Simulation summary

wurtzite cadmium(II) telluride, -1.6% biaxial strain in the (10-10) plane | PBEsol | hole effective mass (harmonic mean over directions) 0.175 m_0 | strain energy 3.636 meV per atom | mean in-plane stress σ_∥ (positive = tensile) -1.014 GPa [measured: unstrained CdTe (zincblende, F-43m): hole mass 0.66 m_e]
pyrite-type GeN2 (space group Pa-3), -2% uniaxial strain along [111] | LDA (remark: doubtful) | hole effective mass (harmonic mean over directions) 0.486 m_0
MoW3S8 (space group Imm2) | r²SCAN+D3(BJ) | hole effective mass (harmonic mean over directions) 0.670 m_0
Sr₃Sc₄O₉ (space group R3), on the lattice of Sr3Lu4O9 | PBEsol (remark: doubtful) | hole effective mass (harmonic mean over directions) 2.142 m_0
β-trisilicon tetranitride (space group P6₃/m), -2.4% uniaxial strain along [0001], other dimensions held | GFN1-xTB (tight binding) | hole effective mass (harmonic mean over directions) 1.739 m_0 | strain energy 8.031 meV per atom | uniaxial normal stress (compression negative) -9.638 GPa
Ba₂CaB₂Se₆ (space group C2/m) | GLLB-SC | hole effective mass (harmonic mean over directions) 0.657 m_0
Cd5HgSTe5 (space group Pmm2) | PBEsol (remark: doubtful: the gap is so narrow that the bands may be inverted) | hole effective mass (harmonic mean over directions) 0.082 m_0
C₁₆H₄F₆P₂Se₂ (space group P1̄), at 1.5 GPa | optB88-vdW | hole effective mass (harmonic mean over directions) 2.053 m_0
brookite TiO2 (space group Pbca) | PBEsol | hole effective mass (harmonic mean over directions) 1.455 m_0 | median of the energy distribution of optical transitions 4.978 eV [measured: TiO2 (anatase, I41/amd): hole mass 0.8 m_e]
C₁₀H₁₄O₄Pt (space group P1̄), at 2 GPa | HISS (remark: doubtful) | hole effective mass (harmonic mean over directions) 1.377 m_0
Cd₅Be₃S₇Te (space group Cm), -2% uniaxial strain along [010] | PBEsol | hole effective mass (harmonic mean over directions) 0.501 m_0 | strain energy 1.978 meV per atom | uniaxial normal stress (compression negative) -1.391 GPa
InGaAl5As7 (space group R3m) | PBEsol | hole effective mass (harmonic mean over directions) 0.245 m_0 | Voigt–Reuss–Hill shear modulus 37.53 GPa | Young's modulus (Voigt–Reuss–Hill average) 95.29 GPa | elastic stiffness constant C11 125.9 GPa | elastic stiffness constant C12 43.76 GPa
KLiCrO4 (space group I-4), +1% biaxial strain in the (001) plane | r2SCAN (remark: doubtful) | hole effective mass (harmonic mean over directions) 6.102 m_0
Ge₃Si₃N₈ (space group R3), +3% uniaxial strain along [0001] | LDA (remark: doubtful) | hole effective mass (harmonic mean over directions) 1.284 m_0
ZnPb₄S₄Se (space group P1) | r2SCAN | hole effective mass (harmonic mean over directions) 0.359 m_0
sodium cyanide (NaCN) (space group Cc), at 0.5 GPa | HISS (remark: doubtful) | hole effective mass (harmonic mean over directions) 3.714 m_0
2H-InAgO₂ | PBEsol+D3(BJ) (remark: doubtful: the gap is so narrow that the bands may be inverted) | hole effective mass (harmonic mean over directions) 1.172 m_0
Ag₄SiGeS₆ (space group P1), -2% uniaxial strain along [100] | PBEsol | hole effective mass (harmonic mean over directions) 0.559 m_0 | strain energy 1.474 meV per atom | uniaxial normal stress (compression negative) -1.044 GPa
Mg₂CdZnTe₄ (space group Pm) | AK13 | hole effective mass (harmonic mean over directions) 0.468 m_0
Ba₂SrTi₃O₉ (space group Cm), +4.5% shear strain between [001] and [100] | optB88-vdW | hole effective mass (harmonic mean over directions) 1.341 m_0
MgHfTiO5 (space group Cmc21), +2.4% biaxial strain in the (001) plane | PBEsol | hole effective mass (harmonic mean over directions) 0.993 m_0 | strain energy 14.57 meV per atom | mean in-plane stress σ_∥ (positive = tensile) 7.944 GPa
Pb₃SSe₂ (space group P3̄m1) | r2SCAN (remark: doubtful) | hole effective mass (harmonic mean over directions) 0.140 m_0
CdTiN₂ (space group I4₁/amd) | mBEEF (remark: doubtful: the gap is so narrow that the bands may be inverted) | hole effective mass (harmonic mean over directions) 0.607 m_0
Ge₂N₂O (space group Imm2) | LDA | hole effective mass (harmonic mean over directions) 1.397 m_0
MnGe2SSe2 (space group Imm2) | r2SCAN (remark: doubtful: the gap is so narrow that the bands may be inverted) | hole effective mass (harmonic mean over directions) 0.113 m_0
Si₃C₄ (space group C2/m), +1.5% shear strain between [100] and [010] | PBEsol | hole effective mass (harmonic mean over directions) 0.455 m_0 | strain energy 1.375 meV per atom | shearing stress 2.954 GPa
Sr₂CrTaO₆ (space group P4/mbm) | r2SCAN (remark: not the ground state; doubtful) | hole effective mass (harmonic mean over directions) 2.761 m_0
Sn2Cd3S3Se2 (space group R3m) | PBEsol | hole effective mass (harmonic mean over directions) 1.100 m_0
Li₁₀SiP₂Se₁₂ (space group P4₂mc), -1% uniaxial strain along [100] | PBEsol (remark: doubtful) | hole effective mass (harmonic mean over directions) 1.737 m_0
Cs₂MoOCl₅ (space group I4mm) | PBEsol | hole effective mass (harmonic mean over directions) 2.554 m_0 | maximum atom-resolved spin moment 0.803 μ_B
LiBi₄Ta₃O₁₄ (space group C2/c) | PBEsol | hole effective mass (harmonic mean over directions) 1.237 m_0 | Voigt–Reuss–Hill shear modulus 70.50 GPa | Young's modulus (Voigt–Reuss–Hill average) 178.3 GPa | Voigt-Reuss-Hill Poisson ratio ν_VRH 0.265 | longitudinal sound speed in the polycrystalline material 4.930 km s⁻¹
LiYbTe₂ (space group Imma) | TASK | hole effective mass (harmonic mean over directions) 0.426 m_0